DFT results

- Mg3SSe2 [Pm]: DD-r²SCANH calculated smallest direct gap 4.698 eV
- Pt2Si2TiZr [R3m]: GGA-PBEsol calculated smallest direct gap 1.345 eV
- Ge7PbSeTe7 [Cm]: r²SCAN calculated smallest direct gap 0.546 eV
- CaAg2SnSe4 [I-42m]: mBJ calculated smallest direct gap 1.530 eV
- Mo3S4Se2 [Cm], at 4 GPa: r²SCAN+D3(BJ) calculated smallest direct gap 1.151 eV
- CdHg3S4 [Amm2]: HSE calculated smallest direct gap 0.810 eV
- AlHfLaO5 [C2/c]: r²SCAN calculated smallest direct gap 4.215 eV
- AgC2N3 [Pnma]: HSE calculated smallest direct gap 5.046 eV
- α-AgSbS2 [C2/c]: HSE06@PBE calculated smallest direct gap 2.317 eV [experiment: band gap = 1.7 eV (miargyrite)]
- Co4AsP3S4 [Cm]: HSE (remark: doubtful) calculated smallest direct gap 1.119 eV
- MgO6PV [Cm]: MVS calculated smallest direct gap 2.725 eV
- Cd3SSe6Zn4 [Cm], -0.75% uniaxial deformation along [010]: GGA-PBEsol calculated smallest direct gap 0.776 eV